Simulation summary

Q: What does r2SCAN with a full core hole give for an O atom (of a hydroxyl; neighbours Ga at 1.97 Å (which has 5 O), In at 2.13 Å (4 O), In at 2.60 Å (6 O); H at 0.988 Å; 0.99 Å from the defect) at interstitial H (charge +1; as a hydroxyl; nearest metals Ga at 2.5 Å, In at 2.6 Å, In at 2.9 Å, In at 3.0 Å and In at 3.1 Å) in a-In-Ga-O (cation ratio In:Ga = 3:1) (1 eV broadening, energy scale calibrated to ZnO's measured peak) (remark: such values missed their lab check; a learned potential made the glass)?
A: The O K-edge absorption onset at a cross section of 0.25 Mb is 533.43 eV, the center of gravity of the O K-edge absorption from 528 to 548 eV is 539.38 eV, the X-ray absorption peak energy Ep (O K edge, 1st of 3 peaks) is 535.5 eV, the E_peak (O K-edge XAS, 2nd of 3 peaks) is 537.9 eV and the O K-edge absorption peak energy (3rd of 3 peaks) is 542.1 eV.

Task: estimate the r2SCAN result for an O atom (bonded to 1 In and 2 Ga; 3.51 Å from the defect) at interstitial H (charge +1; as a hydroxyl; nearest metals Ga at 2.3 Å, Ga at 2.5 Å, Ga at 2.5 Å, Ga at 2.9 Å and Zn at 3.0 Å) in amorphous indium gallium zinc oxide with an atomic ratio of In:Ga:Zn = 2:3:1 (remark: not checked against measurements; a learned potential made the glass; includes a lasting rearrangement of the glass; without the cell's charged background, about 0.2 eV higher per unit of positive charge; with the core hole its sign may differ).
Answer: initial-state O 1s core-level shift (CLS) from the mean O binding energy in the defect-free film 0.56 eV and initial-state oxygen 1s core-electron binding energy minus that of the same atom without the defect 0.36 eV

Q: What does r2SCAN give for a silicon interstitial in zinc-blende gallium monoarsenide in F-43m, #216 (neutral) (remark: its structure depends on the supercell's size)?
A: The Si–Ga distance (3rd nearest Ga atom) is 2.43 Å, the Si–Ga stretching force constant for the 3rd nearest Ga atom is 6.2 eV/Å², the interatomic distance r(Si–Ga) to the 4th closest Ga atom is 3.25 Å and the k_stretch(Si–Ga) for the 4th nearest Ga is 0.6 eV/Å².

Q: What does r2SCAN give for a Ga atom (bonded to 5 O at 1.82 to 2.13 Å) in a-In-Ga-O (cation ratio In:Ga = 2:1) (defect-free, quenched sample 8) (remark: such values missed their lab check; a learned potential made the glass)?
A: The ⁷¹Ga NMR quadrupolar coupling parameter C_Q is -23.1 MHz and the electric-field-gradient (EFG) asymmetry η is 0.24.

Q: What does r2SCAN give for vacancy-assisted rhodium migration in MoSi2 (moly disilicide) in I4/mmm, #139 (on Mo's site, paired with a vacancy of Mo) (remark: not checked against measurements; an upper bound; activation energies built on it missed their lab check)?
A: The barrier to migration parallel to the (001) plane is 6.06 eV, the Em (3D), upper bound is 7.38 eV and the energy of the highest solute–vacancy exchange transition state above the lowest-energy solute–vacancy pair is 3.86 eV.

Task: estimate the HSE06 result for a substitutional rhenium atom in alpha-germanium (in its lowest form at each charge).
Answer: ΔV_rel (q = -1, EF = EV) -0.4 Å³, defect relaxation volume in charge state -1 at EF = E_CBM -8.5 Å³, formation energy shift per percent of tensile biaxial (001) strain, q = -1, at EF = EV 2 meV/% and formation energy change per unit tensile strain under [110] uniaxial stress, q = -1, EF at the valence band maximum 1 meV/%

Q: What does r2SCAN give for N_i at the C core of the vacancy-type Frank partial in SiC (carborundum) in P63mc, #186 (4H polytype, Burgers vector 1/4[0001], line along ⟨11-20⟩, fault plane (0001), lowest core structure found, one defect per 12.3 Å of line) (remark: this method missed its lab check in Si; the clean core has a lower form, which was corrected for; the core shifts or is rebuilt, so it depends on the defects' spacing)?
A: The binding energy to the dislocation (positive = attractive) at a Fermi level 0.57 eV above the VBM is 4.87 eV and the binding energy to the dislocation (positive = attractive) at a Fermi level 1.74 eV above the VBM is 4.00 eV.

Q: What does transition-state theory with Eckart tunneling on ωB97M-V//ωB97X-D3(BJ) give for the protonolysis reaction WO2ClF(g) + HF(g) → WO2F2(g) + HCl(g) (remark: this method missed its lab check on rates)?
A: The decadic logarithm of the fraction of reactive collisions in the infinite-pressure limit at 100 °C is -8.8, the decadic logarithm of the fraction of reactive collisions in the infinite-pressure limit at 200 °C is -7.9, the decadic logarithm of the fraction of reactive collisions in the infinite-pressure limit at 300 °C is -7.3 and the decadic logarithm of the fraction of reactive collisions in the infinite-pressure limit at 400 °C is -6.9.

Task: estimate the r2SCAN ΔSCF on HSE06 geometries result for an Al atom (bonded to 3 O at 1.82 to 1.90 Å and 2 Al at 2.66 to 2.83 Å; 1.2 Å from the defect's centre; 3.7 Å into the amorphous Al2O3 from the interface) at an O vacancy (charge 0; 2.8 Å into the amorphous Al2O3 from the interface) in a stack of As-terminated In0.5Ga0.5As(001) capped with Al2O3 (remark: atoms' shifts narrowly missed their lab check; one small model of the interface; the alloy is an ordered stand-in; a final state kept from drawing electrons into an empty level; the frozen core made Al's shifts 12% off in test molecules; not converged with the cell's size).
Answer: aluminum 2p binding energy minus its average over the interior of the amorphous Al2O3 lacking the defect -0.61 eV

Task: estimate the r2SCAN+rVV10 result for (Mg, V)-codoped w-AlN with Mg on 25% and V on 12.5% of cation sites (stress-free, one quasi-random Al30Mg12V6N48 cell).
Answer: mean Mg charge state from Bader partitioning, positive for electron loss 1.70 e

Q: What does PBEsol on HSE06 geometries give for a boron dopant on a magnesium site paired with a fluorine dopant on an oxygen site in B1 magnesium monoxide (charge +1, spin 1/2, about Cs symmetry, nucleus: Mg with 6 O at 2.04 to 2.11 Å and 1 B at 2.54 Å, 2.54 Å from the atom with the most spin, mean of 2 alike) (remark: the isotropic part lacks core polarization)?
A: The isotropic HFCC of magnesium-25 is -6.38 MHz and the anisotropic ²⁵Mg hyperfine coupling constant b (A∥ = a + 2b) is -0.14 MHz.

Task: estimate the HSE06 on r2SCAN geometries result for an O atom (bonded to 2 In and 1 Ga at 1.85 to 2.26 Å) in a-In-Ga-O (cation ratio In:Ga = 1:1) (defect-free, quenched sample 8) (remark: such values missed their lab check; a learned potential made the glass; the sign means little, as η is near 1).
Answer: ¹⁷O quadrupolar coupling constant C_Q 2.87 MHz

Task: estimate the RPBE//rev-vdW-DF2 result for I atom transfer from adsorbed SiIOH to the Si-terminated Mo5Si3(110) surface, leaving SiOH*.
Answer: barrier height from the adsorbed reactant to the transition state 0.38 eV

Q: What does r2SCAN give for Mg-doped Σ13 (510)[001] symmetric tilt grain boundary in fcc Al (one solute atom per 1.22 nm²) (remark: this method missed its lab check)?
A: The ΔE_seg for the most stable segregation site, bulk Al substitutional reference (negative = attractive) is -0.62 eV.

Task: estimate the HSE06 result for a cobalt dopant on a hafnium site in hafnon (hafnium(IV) silicate) (charge -2, spin 3/2, about Cs symmetry, nucleus: Hf with 8 O at 2.04 to 2.33 Å, 3.5 Å from the atom with the most spin) (remark: hardly checked against measurements for such a metal; the isotropic part lacks core polarization).
Answer: ¹⁷⁷Hf Fermi contact hyperfine interaction -0.73 MHz and ¹⁷⁷Hf anisotropic hyperfine parameter b (A∥ = a + 2b) 0.07 MHz

Q: What does PBEsol on HSE06 geometries give for C on O's site next to Ca on Zr's site in monoclinic ZrO2 in P21/c (charge -1, spin 1/2, on the O site with 3 Zr at a mean 2.09 Å, about C1 symmetry, nucleus: Zr with 6 O at 2.05 to 2.31 Å and 1 C at 2.25 Å, 2.25 Å from the atom with the most spin)?
A: The Voronoi spin population of the atom is 0.027 electrons.